## amorphous InGaZnO4 with 6.9 OH per nm², F atom (bonded to Ga of the surface; accepting an H bond from O) of reacted NF3 (split into FNO (with O from the slab, with no bond to the surface), F (on Ga and Zn) and F (on Ga)), coverage 0.86 per nm²
HSE06 ΔSCF on r2SCAN+rVV10 geometries results
remark: its lab check passed, but had no case like this; one small patch, and a learned potential made the glass; the surface is metastable, as it has a lower form; other products may be lower
E$_{B}$(F 1s) (adsorbate-free surface E$_{vac}$ = 0, calibrated to one experimental line): 689.16 eV

## amorphous In-Ga-Zn oxide (In:Ga:Zn = 1:3:6), Ga atom (bonded to 4 O; 3.67 Å from the defect) at an O vacancy (charge +2; the missing O was bonded to 1 Ga and 3 Zn; nearest metals Zn at 2.1 Å, Zn at 2.4 Å, Ga at 2.5 Å, Ga at 2.9 Å and Zn at 3.2 Å)
r²SCAN results
remark: such values missed their lab check; a learned potential made the glass; the structure isn't a minimum in HSE06; includes a lasting rearrangement of the glass
nuclear quadrupole coupling constant C_Q of ⁷¹Ga: -21.1 MHz
asymmetry parameter of the nuclear quadrupole interaction: 0.74

## a-In–Ga–Zn–O with cation ratio In:Ga:Zn = 5:1:3, In atom (bonded to 6 O at 2.11 to 2.35 Å), defect-free quenched configuration #2
LAK on r2SCAN geometries results
remark: such values missed their lab check, which had only other elements; a learned potential made the glass; the sign means little, as η is near 1
nuclear quadrupole interaction constant C_Q(¹¹⁵In): 125 MHz

## Hf$_{0.5}$Zr$_{0.5}$O$_{2}$ in the tetragonal P42/nmc phase with 6.25% titanium substitution on the cation sublattice, fully relaxed, single Hf$_{15}$Zr$_{15}$Ti$_{2}$O$_{64}$ SQS
HSE06 on r2SCAN+rVV10 geometries results
remark: not checked against measurements
calculated E$_{gap}$ (counting any defect levels): 5.15 eV

## the reaction MoCp2Cl2* + Si* → MoCp2Cl* + SiCl* on Mo(110)
harmonic transition-state theory on RPBE//rev-vdW-DF2 results
remark: the barrier may be too low, as DFT didn't follow the whole path; the barrier may be far too high, as the path may not begin at the reactant's lowest pose
log₁₀(k$_{1}$/s⁻¹), forward step, per site with θ = 1 for each adsorbed reactant, T = 200 °C: 4.9
log₁₀(k$_{1}$/s⁻¹), forward step, per site with θ = 1 for each adsorbed reactant, T = 300 °C: 6.3
log₁₀(k$_{1}$/s⁻¹), forward step, per site with θ = 1 for each adsorbed reactant, T = 400 °C: 7.4
log10 of the site-normalized backward rate constant in s⁻¹ at unit coverages, 300 °C: -11.9

## the second transition state in the aqueous oxidation of the Si-Si bond of SiHF2-SiH3 (a cluster model of silicon) by H2O2, 3 further explicit waters, etchant at 1 mol/L, multistep oxidation; at this point: Si-O forms, Si-Si breaks, O-O breaks and H transfer
B3LYP-D4/C-PCM results
d(Si–Si) for the bond to the leaving group: 2.448 angstrom
magnitude of the imaginary wavenumber: 311 cm^-1

## wurtzite AlN with Ca on 16.7% of the cation sites and Hf on 16.7% of the cation sites, (0001) film at -1% biaxial strain, one quasi-random Al32Ca8Hf8N48 cell, single domain
r2SCAN+rVV10 results
remark: not checked against measurements
e33 piezoelectric coefficient: 1.53 C m⁻²
e31 piezoelectric coefficient: -0.79 C m⁻²
e15 piezoelectric coefficient: -0.40 C m⁻²
e$_{31}$,f: -1.55 C m⁻²

## a-Si$_{3}$N$_{4}$ surface at coverages of 4.3 nm⁻² for NH$_{2}$ and 4.3 nm⁻² for NH, etch step (*N)2SiF2 + HF(g) → (*N)SiF3 + *NH (HF breaking the Si-N back bond, with a neighbouring group of the surface as the proton's relay; once the site has reacted with 1 HF; the site also has a dative bond to *NH), at the Si that starts bonded to F at 1.64, F at 1.68, N at 1.86, N at 1.96 and N at 1.97 Å, whose 1.86 Å bond breaks, 1.16 nm² cell
HSE06-D3(BJ)//r2SCAN+rVV10 results
remark: one patch of a glass that a learned potential made; one site of one small amorphous model; the surface is metastable, as it has a lower form
calculated HOMO–LUMO gap of the thin slab before the step, including surface states: 4.63 eV
slab HOMO energy vs. vacuum before the reaction step: -5.87 eV
energy of the lowest unoccupied state of the initial slab, referenced to vacuum: -1.24 eV
calculated E$_{g}$ of the thin slab at the TS, surface states included: 3.71 eV

## an isolated pair of neutral Al and Hg atoms, lowest electronic state found, classical scattering by the repulsive part of the potential, by centre-of-mass energy
scalar-relativistic r2SCAN results
remark: not checked against measurements
σ$_{MT}$(E = 100 eV): 4.09 Å²
σ$_{MT}$(E = 300 eV): 2.52 Å²
σ$_{MT}$(E = 1000 eV): 1.30 Å²
σ$_{MT}$(E = 3000 eV): 0.652 Å²

## a-In-Zn-O (In:Zn = 1:3) containing an H_i defect, mean of the values at the individual sites
DD-PBE0 results
remark: a learned potential made the glass; leaves out levels buried in the valence band, so may be too shallow; some of its traps are shallow in r2SCAN, and may ionise in a larger cell
filled H KS level vs. CBM, -1 charge state: -2.27 eV

## isolated Mo adatom on a freestanding 2H-phase MoS$_{2}$ monolayer biaxially stretched by 2%
rev-vdW-DF2 results
remark: the same atoms are lower as another defect; such values missed their lab check
(+/0) thermodynamic transition level above the valence band edge: 0.24 eV
(+/0) thermodynamic transition level below the conduction band edge: 1.07 eV
vacuum-aligned ε(+1/0): -5.82 eV
(0/-) thermodynamic transition level above the valence band edge: 1.36 eV
(0/-) thermodynamic transition level below the conduction band edge: -0.04 eV
vacuum-aligned ε(0/-1): -4.70 eV

## the sixth intermediate in the aqueous cleavage of the Si-N bond of Si(NH2)2F-NHSiH3 (a cluster model of silicon nitride) by H2O2 (keeping its O-O bond), 3 further explicit waters, etchant at 1 mol/L, associative path; at this point: adduct
B3LYP-D4/C-PCM results
d(Si–N) for the bond to the leaving group: 1.986 angstrom

## Ta_Al at the 180° (10-10) domain wall in wurtzite AlN, inversion boundary IDB* with zigzag structure, defect with q = +2, periodic wall area 93 Å² per defect, wall moved without bending
PBEsol on r2SCAN+rVV10 geometries results
remark: not checked against measurements
clean-wall barrier for an equal wall area: 2.868 eV

## gas-phase dissociative ionization e⁻ + GeCl3(OMe) → GeCl2(OMe)⁺ + Cl + 2 e⁻
r2SCAN-D4//ωB97X-D3(BJ) results
remark: not checked against measurements
thermodynamic energy threshold E$_{thr}$ at 0 K: 11.90 eV

## the gas-phase dissociative electron attachment e⁻ + BMe2(NSi2H6) → BMe2 + NSi2H6⁻
B2GP-PLYP-D3(BJ)//ωB97X-D3(BJ) results
remark: not checked against measurements
thermodynamic energy threshold E$_{thr}$ at 0 K: 2.82 eV

## gaseous ClOF, name: fluorooxochlorine
CCSD(T)//ωB97X-D3(BJ) results
remark: not checked against measurements
ionization energy without geometry relaxation: 10.85 eV
adiabatic ionization potential: 10.74 eV
vertical electron affinity EA_v: 0.37 eV
adiabatic electron affinity (EA_a): 2.96 eV
anion VDE: 4.60 eV